DFT results

Ge2 Ir1 Ni1 Pd2 [#115]; MS2; density of states within about 0.2 eV of the Fermi energy: 0.346 states/eV per atom
dititanium nitride [#164], sheared by +1.2% between the [11-20] and [1-100] axes; HSE06; density of states within about 0.2 eV of the Fermi energy: 0.680 states/eV per atom; average Fermi velocity: 3.121 10⁵ m/s; total energy per atom referenced to zero strain: 1.016 meV per atom; shear stress σs: 2.151 GPa
MgPt [P4/mmm]; r2SCAN-L; density of states within about 0.2 eV of the Fermi energy: 0.221 states/eV per atom
Au1 Ir3 Sr2 [#166]; LDA; density of states within about 0.2 eV of the Fermi energy: 0.934 states/eV per atom
ordered InP0.5Sb0.5 [#160], at p = 3 GPa; r2SCAN; density of states within about 0.2 eV of the Fermi energy: 0.025 states/eV per atom
vanadium ditelluride [#164], sheared by +1.2% between the [1-100] and [0001] axes; LDA; density of states within about 0.2 eV of the Fermi energy: 0.845 states/eV per atom; average Fermi velocity: 3.036 10⁵ m/s; max. atomic spin moment ms: 0.000 μ_B; near-EF spin polarization: 34.96 %
Ag1 Al3 Cu2 Sc2 Zr1 [#38]; PBEsol; density of states within about 0.2 eV of the Fermi energy: 0.691 states/eV per atom; shear modulus (VRH average): 49.35 GPa; Young's modulus E in the Hill approximation: 128.8 GPa; Poisson's ratio (Voigt–Reuss–Hill average): 0.305; polycrystalline P-wave velocity: 5.713 km/s; shear sound speed (polycrystalline): 3.024 km/s
tetrataenite (NiFe), (110)-plane biaxial strain: +0.5%; PBEsol; density of states within about 0.2 eV of the Fermi energy: 0.632 states/eV per atom; near-EF spin polarization: -31.50 %; max. atomic spin moment ms: 2.599 μ_B; total energy per atom referenced to zero strain: 0.425 meV per atom; avg. in-plane stress (+ = tension): 1.170 GPa [experimental value: unstrained Fe0.5Ni0.5 (alloy, Fm-3m): ordered moment 2.6 μB (for Fe, neutron diffraction and magnetometry)]
S2 Se2 Sn1 Zr1 [#6], at p = 6 GPa; r2SCAN; density of states within about 0.2 eV of the Fermi energy: 0.085 states/eV per atom
Ag1 Au1 In2 [#164], lattice parameters set to PdAuIn2 values; WC; density of states within about 0.2 eV of the Fermi energy: 0.401 states/eV per atom; average Fermi velocity: 10.57 10⁵ m/s
HgSnSe [Cmme]; r2SCAN+SOC; density of states within about 0.2 eV of the Fermi energy: 0.126 states/eV per atom
Ni1 Pt1 Ru2 [#25]; r2SCAN; density of states within about 0.2 eV of the Fermi energy: 0.996 states/eV per atom; average Fermi velocity: 3.787 10⁵ m/s; orientationally averaged unscreened plasma frequency: 6.116 eV; orientation-averaged ρλ product: 6.280 10⁻¹⁶ Ω m²